Simulation summary

When HoPt2 (Fd-3m) is calculated with r²SCAN (remark: 4f levels left out), the calculated band gap Eg is 0.00 eV.

We ran r²SCAN on a (10-2)-oriented surface of ordered Mg0.4Cd0.2Zn0.4Se (C2) and found that its E_surf is 0.46 J/m².